Computed values

Calculations on trigonal HfSe<sub>2</sub>(0001) covered by δ-NbN(100) with r²SCAN+rVV10 (remark: this method failed a lab check: work of separation) yield a work of separation of 1.17 J/m².
With r²SCAN+rVV10 with HSE06 band edges, we obtain for tetragonal Nd<sub>2</sub>O<sub>2</sub>Te(101) on hexagonal MoTe<sub>2</sub>(0001) (remark: 4f levels left out) a valence offset (film less substrate) of 0.983 eV and a conduction offset (film less substrate) of 1.95 eV.
Calculations on Pnma Sb2S3(101) on Pnma Sb2Se3(101), fit 2 with r²SCAN+rVV10 with HSE06 band edges yield a valence offset (film less substrate) of -0.155 eV and a conduction offset (film less substrate) of 0.289 eV.
Calculations on cubic Si(100) covered by orthorhombic CaH<sub>2</sub>(011) with r²SCAN+rVV10 yield a shortest distance across of 1.55 Å.
Calculations on monoclinic Np<sub>3</sub>Rb<sub>2</sub>Te<sub>6</sub> [C2/m] with r2SCAN yield a density of 5.90 g/cm³, an energy above competing phases of 17 meV/atom and a cohesive energy of 3.98 eV/atom.
With r²SCAN+rVV10, we obtain for cubic SrZrO<sub>3</sub>(110) covered by β-W(110) a shortest distance across of 1.89 Å and an interface dipole of 1.40 eV.
With r²SCAN+rVV10, we obtain for R-3m Sb2Te2Se(0001) on Fd-3m ZnAl2S4(111) a work of separation of 0.602 J/m², a shortest distance across of 2.58 Å and an interface dipole of -0.760 eV.
Calculations on the tetragonal TiAl<sub>3</sub>(101)/monoclinic YNbO<sub>4</sub>(010) interface with r²SCAN+rVV10 with HSE06 band edges (remark: this method failed a lab check: a barrier's change between two metals on one substrate) yield an electron barrier of 1.04 eV and a hole barrier of 4.14 eV.
With r2SCAN, we obtain for CdAlBiTe [R3m] a smallest cell that fits Si(001) within 2% of 178 Å² and a strain at the best simple match to Si(001) of 9.5 %.
Calculations on tetragonal SnO(001) covered by tetragonal Cu<sub>2</sub>CdSiTe<sub>4</sub>(001) with r²SCAN+rVV10 yield a work of separation of 0.359 J/m², a shortest distance across of 2.57 Å and an interface dipole of 0.627 eV.
With r2SCAN, we obtain for orthorhombic CuGe [Imma] a volume of 15.3 Å³ per atom.
With r²SCAN+rVV10 with HSE06 band edges, we obtain for rhombohedral NaYS<sub>2</sub>(0001) on xenotime TbPO<sub>4</sub>(100) (remark: 4f levels left out) a valence offset (film less substrate) of 4.20 eV and a conduction offset (film less substrate) of -0.524 eV.
Calculations on cubic MgSe(100) covered by bcc W(110) with r²SCAN+rVV10 (remark: this method failed a lab check: work of separation) yield a work of separation of 1.50 J/m².
Calculations on cubic BeS(110) covered by TaN(10-11) [P-62m] with r²SCAN+rVV10 (remark: this method failed a lab check: work of separation) yield a work of separation of 1.34 J/m².
Calculations on Fm-3m Ag(110) on F-43m CdSe(110), fit 3 with r²SCAN+rVV10 with HSE06 band edges (remark: this method failed a lab check: a barrier's change between two metals on one substrate) yield an electron barrier of 0.151 eV and a hole barrier of 1.24 eV. Experimentally, Ag on CdSe has a Schottky barrier for electrons of 0.43 eV (vacuum-cleaved, photoresponse).
Calculations on cubic InAs(110) covered by 413 MAX phase AlTi<sub>4</sub>N<sub>3</sub>(0001), lattice match 3 with r²SCAN+rVV10 (remark: this method failed a lab check: work of separation) yield a work of separation of 2.75 J/m².